First-principles data

Task: estimate the LAK result for La1 Pd2 Sb2 (P4/nmm, No. 129).
Answer: density of states within about 0.4 eV of the Fermi energy 0.360 states/eV per atom

Q: What does DFT-LDA give for IrO2 (Pa-3)?
A: The density of states within about 0.4 eV of the Fermi energy is 0.621 states/eV per atom.

Q: What does DFT (PBE) give for a neutral Ge-site vacancy in A15 Cr3Ge (32 atoms/cell)?
A: The density of states within about 0.4 eV of the Fermi energy is 0.742 states/eV per atom.

Task: estimate the r2SCAN+SOC result for B2 N1 Sb1 (P3m1, No. 156).
Answer: density of states within about 0.4 eV of the Fermi energy 0.197 states/eV per atom

Q: What does LAK give for a neutral Mo-site vacancy in Cr1 Mo1 N4 W2 (P3m1, No. 156) (32 atoms/cell)?
A: The density of states within about 0.4 eV of the Fermi energy is 0.302 states/eV per atom, the spin polarisation in the vicinity of the Fermi level is -4.18 %, the net magnetic moment of the simulation cell (spin only) is 12.22 μ_B and the largest local spin magnetic moment μ_spin is 2.841 μ_B.

Q: What does r2SCAN meta-GGA give for Al incorporated on the Sn sublattice in ordered Sn0.375Si0.125Ge0.5 (P-43m, No. 215) (site fraction 1/12) (remark: doubtful)?
A: The density of states within about 0.4 eV of the Fermi energy is 0.120 states/eV per atom.

Task: estimate the WC result for Ta1 V1 (Pm-3m, No. 221).
Answer: density of states within about 0.4 eV of the Fermi energy 1.512 states/eV per atom

Task: estimate the DFT (PBEsol) result for Al3 Cu1 Pt1 Ti1 (Amm2, No. 38).
Answer: density of states within about 0.4 eV of the Fermi energy 0.488 states/eV per atom

Task: estimate the PBEsol+D3(BJ) result for Cd incorporated on the Ga sublattice in ordered In0.5Ga0.5P0.5Sb0.5 (R3m, No. 160) (14.3% Cd doping).
Answer: density of states within about 0.4 eV of the Fermi energy 0.140 states/eV per atom

Q: What does LAK give for P substituting for B in LuOs3B2 (P6/mmm) (1 in 12)?
A: The density of states within about 0.4 eV of the Fermi energy is 0.524 states/eV per atom.

Task: estimate the DFT (PBE) result for a neutral H interstitial defect in Pt (Fm-3m, No. 225) (27 atoms/cell).
Answer: density of states within about 0.4 eV of the Fermi energy 1.356 states/eV per atom

Q: What does DFT (PBE) give for Cd substituting for Au in AuAg (R-3m) (25% Cd)?
A: The density of states within about 0.4 eV of the Fermi energy is 0.295 states/eV per atom.

Q: What does r2SCAN+D3(BJ) give for Pt3 Se5 Te1 (P3m1, No. 156)?
A: The density of states within about 0.4 eV of the Fermi energy is 0.228 states/eV per atom.

Task: estimate the DFT (PBE) result for AlB2-type YB2 (P6/mmm).
Answer: density of states within about 0.4 eV of the Fermi energy 0.331 states/eV per atom

Task: estimate the revPBE result for Zn incorporated on the As sublattice in ordered Fe2As0.5P0.5 (P4mm, No. 99) (25% Zn doping) (remark: not the ground state).
Answer: density of states within about 0.4 eV of the Fermi energy 0.959 states/eV per atom, spin polarisation in the vicinity of the Fermi level -60.02 %, net magnetic moment of the simulation cell (spin only) 27.45 μ_B and largest local spin magnetic moment μ_spin 2.316 μ_B

Task: estimate the DFT (PBEsol) result for Al1 Ir1 Nb6 (Pm-3, No. 200).
Answer: density of states within about 0.4 eV of the Fermi energy 0.899 states/eV per atom, Hill shear modulus 95.18 GPa, polycrystalline Young's modulus (Hill) 247.1 GPa, maximum phonon frequency at Γ (simulation cell) 306.2 cm^-1, mixing energy relative to Nb3Ir and Nb3Al in the Pm-3n structure -29.77 meV atom⁻¹ and Poisson's ratio (Hill) 0.298